Calculated properties

Calculations on Np2LiNa3Se6 (C2/m, #12) with r2SCAN+rVV10 yield a DOS effective mass md* of the conduction band of 21 m₀, an effective DOS Nc (T = 300 K) of 2.4e+21 cm⁻³, a separation between the lowest conduction band and the next one of the same spin of 0.05 eV, a hole eff. mass of 10 m₀, a density of states effective mass of holes of 6.0 m₀ and an effective DOS Nv (T = 300 K) of 3.7e+20 cm⁻³.
With r2SCAN+rVV10, we obtain for Al2MgBr8 (C2/c, #15) a DOS effective mass md* of the conduction band of 0.38 m₀, an effective DOS Nc (T = 300 K) of 5.9e+18 cm⁻³, a CB1–CB2 separation of 0.83 eV, a hole eff. mass of 5.2 m₀, a density of states effective mass of holes of 9.1 m₀ and an effective DOS Nv (T = 300 K) of 6.9e+20 cm⁻³.